First-principles data

the zirconium nitride ZrN in P63/mmc, hexagonal (-1.5% biaxial strain in the (11-20) plane, other dimensions held) was studied in SCAN, where its computed energy band gap equals 0.00 eV. Experimentally, unstrained ZrN (phase not stated) has a band gap of 0 eV (metallic, no gap). Within rSCAN, a 2D slab of tungsten sulfide WS2 (+4.5% uniaxial strain along a shortest lattice vector, other dimensions held) is found to have an E_vac − E_CBM of 4.49 eV. Ge4S2SeTe in Pm, monoclinic was studied in HSE, where its computed Eg (direct) equals 1.302 eV. the Nb-Ir-Cu compound Nb4IrCu3 in P4/mmm, tetragonal (on the lattice of Zr4IrCu3) was studied in GGA-PBEsol, where its average nearest-neighbor distance equals 2.802 Å and its average distance from the Nb site to its 8 nearest neighbors equals 2.804 Å.